NiIn3 (P63/mmc) / DFT-PBE (remark: doubtful: it includes the strain energy of another functional's geometry) / structural energy difference relative to the Immm form 154.0 meV atom⁻¹